Compound	Symmetry	Case	experiment	Theory	Remark	Calculated band gap [eV]
AgH3NI	P21/m	-	-	PBEsol	-	1.98
Ca6SSe5	C2/m, monoclinic	-	-	r2SCAN	-	2.54
In2Ga2AlP5	I-4m2, tetragonal	lattice parameters set to In2Ga2AlAs5 values	-	r2SCAN	-	1.11
Sr2CdBi2	Cmc2_1, orthorhombic	-	-	HSE06	-	0.45
Zn2InN	P6_3/mmc, hexagonal	lattice parameters set to Mg2InN values	-	rMS-RPBEl	-	0.00
Sr4SnTe5	R-3m, rhombohedral	-	-	r2SCAN	-	1.77
MoWGe4	Cmmm	at 3 GPa	-	LDA	-	0.00
RbTlSb2S4	C2, monoclinic	-	-	HSE06	doubtful: it relaxed to a cell whose proportions differ from the given one's by over 8%	2.10
tin diselenide (SnSe2)	I-42d, tetragonal	lattice parameters set to GeSe2 values	unstrained SnSe2 (CdI2 type (C6), P-3m1): band gap 1.0 eV (indirect)	TASK	-	2.12
TiCuIn	P6_3mc, hexagonal	lattice parameters set to HfCuIn values	-	PBEsol	-	0.00
Ag2CdSnTe4	I-42m, tetragonal	-	-	r²SCAN0	-	1.37
MoAg2	R-3m, rhombohedral	-	-	HSE06	-	0.00